Computed values

Li2NiP2 (Immm) by r²SCAN -> density 3.20 g/cm³, cohesive energy 3.50 eV/atom, states at Fermi level 0.496 per eV per atom
BiSb3O6 (P-1) by r²SCAN -> electronic permittivity 5.18